Computed values

## V2Ca2O7 in #2, (110) slab, terminated by 2 O, with Ca beneath, from the bulk band edges
HSE06 results
conduction band minimum below the vacuum level: 3.68 eV

## V8BaO21 in #2, self-localized electron
r2SCAN results
polaron self-trapping energy: 0.18 eV
trap level below the conduction band edge: 0.65 eV
strain energy of the distorted lattice: 0.47 eV

## B2 MgDy, (111) slab, Mg-terminated, with Dy beneath
r2SCAN results
vacuum work function: 3.47 eV

## SnCdAg2Se3S in #8, substitutional In impurity at the Cd site (In_Cd)
DD-RSH-CAM results
(0/+1) donor level above the valence band: 1.10 eV
(0/+1) donor level below the conduction band: 0.01 eV

## BeHg2Te3 in #36, substitutional F impurity at the Te site (F_Te), site 8b at 0.15 0.19 0.39
HSE06 results
(-1/+1) transition level above the valence band: 0.80 eV
(-1/+1) transition level below the conduction band: 0.42 eV

## Y3Pd5 in Cmcm, (111) surface, ending in Pd over YPd
r2SCAN results
Pd surface-atom displacement along the outward normal, referenced to the slab center: -0.06 angstrom

## Ca3BN3 in P4/mmm, C on N's site, site 2g at 0 0 0.33, in the growth that favours it most
r2SCAN with HSE06 band edges results
formation energy for E_F in the middle of the band gap: 0.55 eV

## LaY0.375Ti0.625O3 in #62, chemically disordered alloy
r2SCAN+U results
heat of formation: -3.65 eV/atom

## WZn2O4 in #15, interstitial H (H_i)
HSE06 results
(0/+1) donor level above the valence band: 1.40 eV
(0/+1) donor level below the conduction band: 0.47 eV
(-1/0) acceptor level above the valence band: 1.40 eV
(-1/0) acceptor level below the conduction band: 0.46 eV

## rhombohedral BiFeO3 in R3c, (11-20) surface, ending in O over O and O, from the bulk band edges
HSE06 results
VBM depth below vacuum: 7.29 eV

## ordered W0.5Mo0.5O3 in #38, substitutional Cl impurity at the O site (Cl_O), site 4e at 0.5 0.24 0.34
r2SCAN with HSE06 band edges results
remark: further charges may be stable
N_unpaired (q = +1): 0.00
N_unpaired (q = 0): 1

## CdAg2SiSe2S2 in #5, substitutional F impurity at the S site (F_S)
r2SCAN with HSE06 band edges results
emission linewidth at room temperature for hole capture by the -1 charge state: 0.30 eV

## Mg7Sn in I4/mmm, (101) surface, ending in half a plane of Sn over Mg
r2SCAN results
vacuum work function: 3.90 eV

## Be2Na4K2O5 in #136, interstitial O (O_i)
DD-RSH-CAM results
remark: further charges may be stable
(-2/0) transition level above the valence band: 4.55 eV
(-2/0) transition level below the conduction band: 2.07 eV

## VTa2Te6 in #12
r2SCAN+rVV10 results
center-to-center distance between adjacent layers in the bulk: 6.75 angstrom
minimum interatomic separation between neighbouring layers: 3.82 angstrom

## Zr3Ge in #86, (110) slab, terminated by 2 Zr, with ZrGe beneath
r2SCAN results
vacuum work function: 3.37 eV

## Li2GeO3 in #36, substitutional Sb impurity at the Ge site (Sb_Ge)
HSE06 results
(-1/+1) transition level above the valence band: 3.61 eV
(-1/+1) transition level below the conduction band: 2.06 eV

## C11H18CdO10 in #2, (101) slab, terminated by H (out of H3O), with H2O (out of H3O) and O beneath, from the bulk band edges
HSE06 results
VBM depth below vacuum: 6.00 eV

## cubic Laves phase Au2Na, (111) slab, terminated by a half-occupied layer of Au, with Na beneath
r2SCAN results
Au surface-atom displacement along the outward normal, referenced to the slab center: 0.00 angstrom

## Sb2Se3 in #11, (100) slab, Se-terminated, with SbSe beneath
r2SCAN+rVV10 results
theoretical forbidden gap width at the crystal surface: 0.32 eV

## SnNi4U in #216, (100) slab, terminated by a half-occupied layer of U, with 2 Ni beneath
r2SCAN results
sphere-integrated magnetisation of the outermost uranium atoms: 1.91 μ_B

## Hf3N4 in #12, interstitial Li (Li_i)
HSE06 results
(0/+1) donor level above the valence band: 1.89 eV
(0/+1) donor level below the conduction band: 0.00 eV

## AlCa3P3 in #62, interstitial P (P_i)
r2SCAN with HSE06 band edges results
remark: further charges may be stable
ZPL position for hole capture by a center of charge 0: 0.82 eV
lattice relaxation energy for hole capture by the 0 charge state: 0.44 eV
average phonon energy ⟨ħω⟩ for hole trapping at a defect of charge 0: 26 meV
lower bound on the electron–phonon coupling strength (Huang–Rhys S) for hole capture at defect charge 0: 16.6
classical barrier ΔE_b for non-radiative hole capture in the 0 charge state: 0.08 eV
PL peak position for radiative hole capture by the 0 charge state: 0.38 eV

## inverse spinel Ga2MgO4 in #91, interstitial O (O_i)
r2SCAN with HSE06 band edges results
remark: further charges may be stable
zero-phonon line (ZPL) for electron capture at q = +1: 3.30 eV
lattice relaxation energy for electron capture by the +1 charge state: 1.44 eV
average phonon energy for electron capture in charge state +1: 75 meV
Huang–Rhys factor (lower bound) for electron capture in the +1 charge state: 19.4
classical barrier height E_b for radiationless electron capture at defect charge +1: 0.59 eV
PL band maximum ħω_max for radiative capture of a CBM electron in charge state +1: 1.85 eV